{"formula": "LiMg2AlSe4", "sg": "I-4", "xc": "SevenNet-l3i5 (machine-learned potential)", "remark": "without LO-TO splitting", "top zone-centre optical mode [cm⁻¹]": 361}
{"formula": "Zr3Rh2Pt intermetallic", "sg": "P4/mmm", "xc": "PET-OMAD-S (machine-learned potential)", "remark": "without LO-TO splitting", "top zone-centre optical mode [cm⁻¹]": 194}
{"formula": "Mg2GeTe4", "sg": "I-42m", "xc": "SevenNet-l3i5+D3(BJ) (machine-learned potential)", "remark": "doubtful: it relaxed to a cell whose proportions differ from the given one's by over 8%; without LO-TO splitting", "top zone-centre optical mode [cm⁻¹]": 246}
{"formula": "Cu3IrCd8 intermetallic", "sg": "Pm-3m", "xc": "HSE06 hybrid DFT", "remark": "without LO-TO splitting", "top zone-centre optical mode [cm⁻¹]": 166}
{"formula": "Mn3FeCo4 intermetallic", "sg": "Pmmm", "xc": "PET-OMat-S (machine-learned potential)", "remark": "without LO-TO splitting", "top zone-centre optical mode [cm⁻¹]": 297}
{"formula": "Mg2SiSe4", "sg": "Fd-3m", "xc": "r2SCAN meta-GGA", "remark": "without LO-TO splitting", "top zone-centre optical mode [cm⁻¹]": 398}
{"formula": "Ba2Na3Se2Te2", "sg": "I4/mmm", "xc": "PET-OMAD-S (machine-learned potential)", "remark": "without LO-TO splitting", "top zone-centre optical mode [cm⁻¹]": 272}
{"formula": "K5PdAgO2", "sg": "P4/mmm", "xc": "DFT (PBEsol)", "remark": "without LO-TO splitting", "top zone-centre optical mode [cm⁻¹]": 473}